Simulation summary

HfPtSe3Te (space group P1, no. 1) / rVV10 (remark: doubtful: it relaxed to a cell whose proportions differ from the given one's by over 8%) / volume: 25.9 Å³/atom
Cd2Zn6SeS5Te2 (space group Cm, no. 8) / PBEsol / volume: 23.0 Å³/atom
SrLaNSe (space group Pca21, no. 29) / r²SCAN / density: 4.959 g/cm³ / mean distance to the nearest neighbour: 2.602 Å / lattice constant a: 6.342 Å / lattice constant b: 10.92 Å / lattice constant c: 6.179 Å / mean distance from Sr to its nearest neighbour: 2.729 Å
Ca2Al7Ga (space group C222, no. 21) / MS-PBEl / calculated band gap: 0.00 eV
K2PtTe2 (space group C2/m, no. 12), phosphorus dopant on a tellurium site, 1 out of 14 / PET-OMat-S (machine-learned potential) / substitution energy: 0.99 eV
Co4PtNi (space group Pmm2) / MACE-MPA-0 (machine-learned potential) / bulk modulus: 207 GPa
Ti2CoNi2Si4 (space group P3m1, no. 156), neutral nickel-on-cobalt antisite, supercell size: 36 atoms / PBEsol / density of states within about 0.4 eV of the Fermi level: 0.295 states/eV per atom
SiGe (space group C2) / HSE06 / volume: 21.3 Å³/atom